DFT results

Ca5Ge2Si in I4/mcm by r²SCAN => Vzz(Ge) 11.3 ×10²¹ V/m², EFG asymmetry (Ge) 0.35, absolute value of the nuclear quadrupole coupling constant of germanium 53.7 MHz, maximum germanium nuclear quadrupole resonance (NQR) frequency 8.86 MHz, Vzz(Si) -0.62 ×10²¹ V/m², EFG asymmetry (Si) 0.00
orthorhombic La2YRhPd2Sn3 in Amm2, no. 38 by r²SCAN => Vzz(Rh) 2.94 ×10²¹ V/m², EFG asymmetry (Rh) 0.51, Vzz(Pd) 18.3 ×10²¹ V/m², EFG asymmetry (Pd) 0.01, absolute value of the nuclear quadrupole coupling constant of palladium 293 MHz, maximum palladium nuclear quadrupole resonance (NQR) frequency 87.8 MHz